Simulation summary

formula & space group & functional & shear modulus G [GPa] & modulus of elasticity in tension [GPa] & Poisson's ratio σ & calculated density [g/cm3] & incompressibility K [GPa] & universal anisotropy index A^U \\
\hline
Sc$_{5}$MgIn$_{4}$ & Pmmm, no. 47 & r2SCAN & 39.6 & 99.4 & 0.25 & 5.24 & 67.5 & 0.96 \\
La$_{2}$FeAuC & P4/mmm, no. 123 & r2SCAN & 39.1 & 102 & 0.30 & 8.31 & 86.3 & 1.3 \\